First-principles data

## C7H7IN2Se (space group P-1), at 2 GPa
PET-OMat-S+D3(BJ) (machine-learned potential) results
V/N: 11.0 A^3/atom